## vacancy-compensated Er-doped Pca2₁ Hf0.5Zr0.5O2, Er on 12.5% of cation sites and vacancies on 3.12% of O sites, fully relaxed (zero stress), one Hf14Zr14Er4O62 SQS realization, single ferroelectric domain, Voigt axes 1 ∥ long lattice vector and 3 ∥ P counted from fluorite
DFT-r2SCAN results
remark: not checked against measurements
elastic constant C11: 326 GPa
elastic constant C22: 380 GPa
elastic constant C33: 384 GPa
elastic constant C23: 131 GPa
elastic constant C13: 108 GPa
elastic constant C12: 138 GPa

## vacancy-compensated Ca-doped Pca2₁ ZrO2, Ca on 3.12% of cation sites and vacancies on 1.56% of O sites, uniform switching through the tetragonal structure, (111) film, ε_biax = -2%, one quasirandom Zr31CaO63 cell
HSE06 on r2SCAN+rVV10 geometries results
remark: not checked against measurements
switching barrier: 27.0 meV per formula unit

## cleavage of surface-bound BN into adsorbed B and N atoms on the Al-terminated (110) facet of γ-TiAl
optB88-vdW//rev-vdW-DF2 results
remark: not checked against measurements
reaction energy (each species adsorbed separately): -0.20 eV

## InGaZnO4 in the amorphous phase, O atom (bonded to 3 Ga and 1 Zn; 2.54 Å from the defect) at interstitial H (charge +1; as a hydroxyl; nearest metals Ga at 2.4 Å, In at 2.6 Å, Ga at 2.8 Å, Ga at 2.9 Å and Zn at 3.0 Å)
DFT-r2SCAN results
remark: such values missed their lab check; a learned potential made the glass; includes a lasting rearrangement of the glass
quadrupole coupling C_Q of ¹⁷O: -1.80 MHz
field-gradient asymmetry η: 0.48

## D019 Al3Y (P6_3/mmc, No. 194), crystal structure from r2SCAN
r2SCAN + Boltzmann transport with a constant mean free path results
remark: this method missed its lab check; so anisotropic that a polycrystal's value can lie far from the mean
ordinary weak-field Hall coefficient at 295 K (negative if electron-like) (field along a): 2.54 ×10⁻¹⁰ m³/C
ordinary weak-field Hall coefficient at 295 K (negative if electron-like) (field along c): 0.021 ×10⁻¹⁰ m³/C
ordinary weak-field Hall coefficient at 295 K (negative if electron-like) (averaged over directions): 1.70 ×10⁻¹⁰ m³/C

## bulk BaF2 (Fm-3m), etch reaction BaF2(s) + Hacac(g) → BaF(acac)(g) + HF(g)
rev-vdW-DF2//r2SCAN+rVV10 results
remark: only r2SCAN+rVV10 has a lab check's verdict
overall reaction energy per atom removed: 3.48 eV

## cubic Rh (Fm-3m, No. 225), freestanding 1.76-nm-thick (111)-oriented thin film, 8 monolayers
PBEsol on rescaled r2SCAN geometries results
remark: the relaxation wasn't fully converged; functionals differ widely on its moments
density of states at the Fermi level: 1.28 states/(eV atom)

## (0001)-oriented β-Si3N4 with 6.0 NH2 and 6.0 NH surface species per nm², band of the symmetric C-H stretch of CH3 bonded to N (mixed with the C-H stretch of CH3 bonded to N; 2 modes per cell) at the reacting site after the step N-H* + HfCp(NMe2)3 → N-Hf(C5H5)(NMe2)2* + HNMe2, lateral cell size 1.5 nm²
r2SCAN+rVV10 results
remark: such values missed their lab check in r2SCAN+rVV10; the product may have lower forms
harmonic wavenumber of the band's lowest mode: 2914 cm-1
harmonic wavenumber of the band's highest mode: 2925 cm-1
harmonic wavenumber (as seen by a field normal to the surface): 2925 cm-1
harmonic wavenumber (as seen by a field parallel to the surface): 2917 cm-1

## transformation of SiF(OSiH3)3 + H2SO4 into SiF(OSiH3)2(OS(O)2(OH)) + SiH3(OH) with H2O as the solvent, in pure water, 1 M undissociated molecules, continuum solvation only
PBE0-D3(BJ)/SMD//B3LYP-D4 results
remark: checked against only a few measurements
Gibbs energy of reaction at 25 °C: 33.0 kJ/mol

## aqueous species Ru(C6H12NO4)(H2O)2²⁺, octahedral, doublet, ligand bound by 2 alcohol OH, 1 amine N and 1 carboxyl O, protonated at coordinated alcohol O ×2; ligand, in any protonation state: bicinate
B3LYP-D4/C-PCM with no outer waters results
O-H bond length of the most positive H: 0.974 Å
zero-point energy: 653.1 kJ/mol
coordination number of Ru: 6

## single Mg adatom on a free-standing pristine 1H-MoTe2 monolayer, at its adsorption site
r2SCAN+rVV10 results
remark: this method missed its lab check
distance from the sheet's mid-plane: 4.20 Å

## amorphous 4:2:3 indium-gallium-zinc oxide, In atom (bonded to 6 O; 3.69 Å from the defect) at an O vacancy (charge 0; the missing O was bonded to 2 In and 1 Ga; nearest metals Ga at 1.4 Å, In at 1.8 Å, In at 2.3 Å, Zn at 2.7 Å and Zn at 3.4 Å)
LAK on r2SCAN geometries results
remark: such values missed their lab check, which had only other elements; a learned potential made the glass
quadrupole coupling C_Q of ¹¹⁵In: -135 MHz

## gaseous SiMe3(SH), name: trimethyl(sulfanyl)silane
ωB97M-V//ωB97X-D3(BJ) results
remark: not checked against measurements
vertical ionization energy: 9.29 eV
adiabatic ionization energy: 8.98 eV

## gas-phase dissociative electron attachment e⁻ + Nb(vinyl)F4 → Nb(vinyl)F3⁻ + F
PBE0-D3(BJ)//ωB97X-D3(BJ) results
remark: not checked against measurements; a ground state's spin is unsure
thermochemical threshold energy at 0 K: 3.99 eV

## transition state in the aqueous cleavage of the B-O bond of [BF3-OH]⁻ by HF, 3 further explicit waters, etchant at 1 mol/L, direct path with no adduct; at this point: B-F forms and B-O breaks
ωB97M-V/SMD//B3LYP-D4 results
B-O Wiberg bond order (bond to the leaving group): 0.18
intrinsic atomic orbital charge on the central B: 1.14 e
intrinsic atomic orbital charge on the leaving O: -0.72 e
B-F Wiberg bond order (forming bond): 0.12

## zinc-blende SiGe (F-43m), P on Ge's site next to a vacancy of Si, an ordered alloy, charge -1, spin 1, about C3v symmetry, nucleus: Si with 4 Ge at 2.40 to 2.43 Å, 2.43 Å from the atom with the most spin, mean of 6 alike
PBEsol on HSE06 geometries results
remark: the ground state is unsure
net spin on the atom (in its Voronoi cell): 0.057 electrons

## gas-phase oxidative-addition TS for Rh(CH2CHCH2)(CO)2 + HI → RhH(CH2CHCH2)I(CO)2, on the singlet potential energy surface
ωB97X-D3(BJ) results
magnitude of the imaginary frequency: 90 cm-1
total Hirshfeld charge on the first reactant's atoms: 0.14 e

## clean GaAs(110), reaction Te (adatom) + As (top layer) → Te (top layer) + As (adatom) (an adatom's exchange into the top layer), 1.35 nm² cell
r2SCAN+rVV10 results
remark: its electronic state is in doubt
zero-point correction to the activation barrier: -0.01 eV

## polar o-Hf0.5Zr0.5O2 with 3.12% of the cations replaced by Ti, no applied stress, one SQS realization with cell contents Zr16Hf15TiO64
r2SCAN+rVV10 results
mean Born effective charge of Ti: 5.21 e
mean Born effective charge of Hf: 5.27 e
mean Born effective charge of Zr: 5.34 e
mean Born effective charge of O: -2.65 e

## AgCl(100) surface, reaction Ag* + Cl* + 2 PMe3(g) → Ag vacancy + AgCl(PMe3)2(g) at a top Ag atom (originally bonded to 4 Cl), lateral cell area of 1.81 nm²
HSE06-D3(BJ)//r2SCAN+rVV10 results
remark: not checked against measurements; the whole slab distorted, so it may not be the real surface
overall reaction energy per atom removed: 0.24 eV

## zinc-blende GaAs (F-43m), Er on Ga's site, neutral
DFT-r2SCAN results
on-site force constant of Er (in any direction): 10.9 eV/Å²

## gas-phase electron-impact dissociative ionization MoCl(CO)5 + e⁻ → Cl⁺ + Mo(CO)5 + 2e⁻
ωB97M-V//ωB97X-D3(BJ) results
remark: not checked against measurements
thermochemical threshold energy at 0 K: 15.81 eV

## amorphous ternary oxide containing indium and zinc in a mole ratio of 1 to 2, 11 non-hydroxyl O atoms (those within 4 Å of the defect) at interstitial H (charge +1; as a hydroxyl; nearest metals Zn at 2.5 Å, Zn at 2.5 Å, In at 2.7 Å, In at 2.9 Å and Zn at 3.1 Å)
DFT-r2SCAN results
remark: not checked against measurements; a learned potential made the glass; includes a lasting rearrangement of the glass; without the cell's charged background, about 0.2 eV higher per unit of positive charge
mean initial-state O 1s binding-energy shift (relative to the same atoms without the defect): 0.15 eV

## AcBbA BcCaB-stacked α-In2Se3 bilayer with the fourfold-coordinated sides facing inward, biaxially strained by -2%, stacking written from the bottom layer up, anion sites capitalized
HSE06 on r2SCAN+rVV10 geometries results
remark: not checked against measurements; a layer's own planes slip at some shifts, so it may keep its form only by symmetry
mean electrostatic potential at the upper layer's atoms minus the lower's: -5.4 mV